NaAuS2 (C2/m) | optPBE-vdW | theoretical smallest direct gap 0.945 eV
NbPdSi (Pnma, no. 62) | r²SCAN+SOC | DOS within ~0.4 eV of EF 0.528 states/eV per atom
Na2SiSe3 (Cmc21, no. 36), +0.5% biaxial strain in the (001) plane | hybrid DFT (HSE06) | average volume per atom 28 Å3/atom
SrAuAs (P-6m2, no. 187), at 1 GPa | vdW-DF3-opt2 | DOS within ~0.2 eV of EF 0.143 states/eV per atom
Bi2CN2O2 (P-3m1, no. 164) | GW (G0W0@r²SCAN) | theoretical smallest direct gap 3.215 eV | median optical transition energy 6.409 eV
La2CrRu3P4 (P-4m2, no. 115) | r²SCAN+SOC | net magnetization 0.3 μB per atom
CaCoRuGe2 (C2, no. 5) | SevenNet-0 (machine-learned potential) | incompressibility 94 GPa
Pb4CdSeTe4 (I4/mmm, no. 139) | DFT-LDA | average electron effective mass 0.20 mₑ